DFT results

## Ge2SSe (P21/m)
LDA results
average electron effective mass: 0.19 mₑ

## Ba3TaNbO8 (R3m)
PBE results
average electron effective mass: 0.43 mₑ

## In2PAs (P1)
r2SCAN results
average electron effective mass: 0.04 mₑ

## KNaTeO3 (P3)
PBE results
average electron effective mass: 1.36 mₑ

## LiSrAl2InP4 (P-42m)
PBEsol results
average electron effective mass: 0.13 mₑ

## ScInAlN3 (P3m1)
PBE results
average electron effective mass: 0.54 mₑ

## BaSrZr2O6 (Imm2)
PBE results
average electron effective mass: 0.66 mₑ

## Al4PAs3 (Pmm2)
PBE results
average electron effective mass: 0.31 mₑ

## CdAgAsO4 (Cmcm)
r2SCAN results
average electron effective mass: 0.27 mₑ

## WMoS2Se2 (Cm), 2D form, 2L
PBE+D3(BJ) results
remark: doubtful
average electron effective mass: 0.84 mₑ

## Cd3ZnTeSe3 (R3m)
PBE results
average electron effective mass: 0.05 mₑ

## InGaAlN3 (P2_1)
PBE+D3 results
average electron effective mass: 0.20 mₑ

## Al2In2BP5 (Cm)
r2SCAN results
average electron effective mass: 0.45 mₑ

## SnGe3Si4C8 (R3m)
AM05 results
average electron effective mass: 0.33 mₑ

## Al2SeS (P6_3mc), 2D form, 2L
LDA results
average electron effective mass: 0.48 mₑ

## In4Se3S (Pm), 2D form, 1 monolayer
PBE+D3(BJ) results
average electron effective mass: 0.20 mₑ

## CeZr3O8 (Pm-3m)
PBE results
remark: doubtful
average electron effective mass: 5.62 mₑ

## Th2SeS5 (Pm)
mBJ results
remark: doubtful
average electron effective mass: 0.63 mₑ

## ScAlIn2O6 (Cm)
LDA results
average electron effective mass: 0.31 mₑ

## Y2Sc4AlInN8 (Fmmm)
AM05 results
average electron effective mass: 0.24 mₑ

## HfZrGe2O8 (P2)
PBE results
average electron effective mass: 0.63 mₑ

## LaGe2TaO8 (I-4m2)
PBE results
average electron effective mass: 0.41 mₑ

## SnPb3O4 (I4mm), sheet, 2 layers
r2SCAN+rVV10 results
average electron effective mass: 0.49 mₑ

## Al5GaP2As4 (Cm)
PBEsol results
remark: doubtful
average electron effective mass: 0.32 mₑ